Calculated properties

r²SCAN+rVV10 gives tetragonal (P42/nmc) ZrO2 with Bi on 18.8% of the cation sites and compensating vacancies on 4.69% of the O sites (stress-free, one quasi-random Zr26Bi6O61 cell) an ECN(Bi) of 5.8, an average bond length l_av of Bi of 2.298 Å, an ECN(Zr) of 6.6, an average bond length l_av of Zr of 2.154 Å, an ECN(O) of 3.3 and an average bond length l_av of O of 2.169 Å.
r²SCAN+rVV10 gives Bi-doped tetragonal (P42/nmc) Hf0.5Zr0.5O2 with Bi on 12.5% of cation sites and compensating vacancies on 3.12% of O sites (cell and ions relaxed to zero stress, single Hf14Zr14Bi4O62 SQS cell) (remark: the tetragonal cell is distorted, and is tetragonal only on average) an ECN(Bi) of 5.6, an average bond length l_av of Bi of 2.294 Å, an ECN(Hf) of 6.4, an average bond length l_av of Hf of 2.125 Å, an ECN(Zr) of 6.6 and an average bond length l_av of Zr of 2.153 Å.